First-principles data

With PW91, we obtain for fcc palladium (under biaxial strain of -1% in the (001) plane) a calculated band gap E<sub>g</sub> of 0.00 eV. Experiment gives unstrained Pd (Fm-3m) a band gap of 0 eV (a metal, no gap).

Calculations on NiPdSi<sub>2</sub> (No. 11) (under biaxial strain of -1.5% in the (001) plane) with WC yield an electronic DOS in a window of about ±0.4 eV centered on the Fermi energy of 0.286 states/eV per atom.